DFT results

We ran r2SCAN on Cd₂Mg₈SSe₃Te₆ (Pm) and found that its ΔHf is -1.10 eV/atom.

We ran r²SCAN+rVV10 on GePd₃ (P6₃/mmc) and found that its ΔHf is -0.33 eV/atom.

When Zr6NiSn2 (P-62m) is calculated with SevenNet-l3i5 (machine-learned potential), the ΔHf is -0.46 eV/atom.

We ran BEEF-vdW on Co₃GaHf₂ (R3̄m) (remark: doubtful: it includes the strain energy of another functional's geometry) and found that its ΔHf is -0.40 eV/atom.